HSE gives Zn2MoO4(SO3) (P21) a computed least direct gap of 5.05 eV, a density of 3.50 g/cm³ and an energy above competing phases of 65 meV/atom.